Simulation summary

compound & system & method & work function [eV] \\
\hline
CsCl-type FeAl & (110) slab, film 8.0 angstroms in thickness & DFT-LDA & 4.80 \\